Computed values

Q: What does DD-PBE0 on HSE06 geometries give for a nearest-neighbor Si_{Hf}–Si_{Hf} pair in HfO2 (hafnium oxide) (No. 29) (charge +1, spin 1/2, about C1 symmetry, nucleus: O with 1 Si at 1.76 Å and 2 Hf at 2.17 to 2.29 Å, 2.23 Å from the atom with the most spin) (remark: a lower, rearranged state exists; the electron may be partly the host's own)?
A: The isotropic hyperfine interaction with the oxygen-17 nucleus is -40.5 MHz, the ¹⁷O anisotropic hfi parameter (A∥ − a)/2 is -38.8 MHz, the ¹⁷O quadrupole coupling constant is -2.97 MHz and the net spin within the atom's Voronoi cell is 0.226 electrons.

Q: What does HSE06 give for a nearest-neighbor Ge_{Y}–Vac_{O} pair in cubic yttrium oxide (charge 0, spin 1/2, on the Y site with 6 O at a mean 2.28 Å, about C1 symmetry, nucleus: O with 4 Y at 2.21 to 2.35 Å, 3.86 Å from the atom with the most spin) (remark: this charge is never the stable one)?
A: The isotropic hyperfine interaction with the oxygen-17 nucleus is -11.5 MHz, the ¹⁷O anisotropic hfi parameter (A∥ − a)/2 is -2.70 MHz, the net spin within the atom's Voronoi cell is 0.038 electrons, the site-projected net spin of s character (PAW sphere) is 0.001 electrons and the PAW-sphere p spin population of the atom is 0.011 electrons.

Q: What does DD-PBE0 on HSE06 geometries give for a nearest-neighbor Fe_{Ga}–Mg_{Ga} pair in monoclinic gallium oxide (charge 0, spin 2, on the Ga site with 6 O at a mean 2.00 Å and the Ga site with 6 O at a mean 2.00 Å, about C1 symmetry, nucleus: O with 3 Ga at 1.86 to 2.07 Å and 1 Fe at 2.10 Å, 2.1 Å from the atom with the most spin)?
A: The isotropic hyperfine interaction with the oxygen-17 nucleus is -13.3 MHz, the ¹⁷O anisotropic hfi parameter (A∥ − a)/2 is -4.42 MHz, the ¹⁷O quadrupole coupling constant is -2.52 MHz and the net spin within the atom's Voronoi cell is 0.095 electrons.

Q: What does HSE06 give for a nearest-neighbor Ga_{Zr}–F_{i} pair in monoclinic zirconia (charge -1, spin 1/2, about C1 symmetry, nucleus: O with 3 Zr at 2.06 to 2.14 Å, 2.49 Å from the atom with the most spin) (remark: this charge is never the stable one)?
A: The isotropic hyperfine interaction with the oxygen-17 nucleus is -7.00 MHz, the ¹⁷O anisotropic hfi parameter (A∥ − a)/2 is -6.15 MHz, the ¹⁷O quadrupole coupling constant is -1.03 MHz, the electric field gradient asymmetry parameter is 0.83, the net spin within the atom's Voronoi cell is 0.033 electrons and the site-projected net spin of s character (PAW sphere) is 0.001 electrons.

Q: What does DD-PBE0 on HSE06 geometries give for Mn on Al's site in alpha-Al2O3 (R-3c) (charge 0, spin 2, about C1 symmetry, nucleus: O with 3 Al at 1.83 to 1.94 Å and 1 Mn at 1.96 Å, 1.96 Å from the atom with the most spin)?
A: The isotropic hyperfine interaction with the oxygen-17 nucleus is -8.78 MHz, the ¹⁷O anisotropic hfi parameter (A∥ − a)/2 is -1.05 MHz, the ¹⁷O quadrupole coupling constant is 2.24 MHz and the net spin within the atom's Voronoi cell is 0.061 electrons.

Task: estimate the PBEsol on HSE06 geometries result for a nearest-neighbor Si_{Ge}–Vac_{O} pair in rutile germanium dioxide (charge +1, spin 1/2, about C2v symmetry, nucleus: O with 3 Ge at 1.87 to 1.93 Å, 1.87 Å from the atom with the most spin) (remark: this charge is never the stable one).
Answer: isotropic hyperfine interaction with the oxygen-17 nucleus -148 MHz, ¹⁷O anisotropic hfi parameter (A∥ − a)/2 -14.1 MHz, ¹⁷O quadrupole coupling constant 8.80 MHz and net spin within the atom's Voronoi cell 0.101 electrons

Task: estimate the r2SCAN on HSE06 geometries result for a nearest-neighbor N_{O}–Vac_{Mg} pair in MgO (magnesium oxide) (No. 225) (charge -1, spin 1, about C2v symmetry, nucleus: O with 6 Mg at 2.09 to 2.15 Å, 2.97 Å from the atom with the most spin, mean of 4 alike) (remark: in a test radical the isotropic part was over 25% off the all-electron value).
Answer: isotropic hyperfine interaction with the oxygen-17 nucleus -3.09 MHz and ¹⁷O anisotropic hfi parameter (A∥ − a)/2 -2.82 MHz

Q: What does HSE06 give for a nearest-neighbor F_{O}–La_{Zr} pair in ordered Hf0.5Zr0.5O2 (No. 7) (polar orthorhombic phase, Hf and Zr in alternate (001) planes, charge -1, spin 1/2, on the O site with 1 Hf and 2 Zr at a mean 2.11 Å, about C1 symmetry, nucleus: O with 2 Zr at 2.01 to 2.21 Å and 1 Hf at 2.08 Å, 2.21 Å from the atom with the most spin) (remark: this charge is never the stable one)?
A: The isotropic hyperfine interaction with the oxygen-17 nucleus is -4.01 MHz, the ¹⁷O anisotropic hfi parameter (A∥ − a)/2 is -3.45 MHz, the ¹⁷O quadrupole coupling constant is 1.91 MHz, the electric field gradient asymmetry parameter is 0.38, the net spin within the atom's Voronoi cell is 0.053 electrons and the PAW-sphere p spin population of the atom is 0.010 electrons.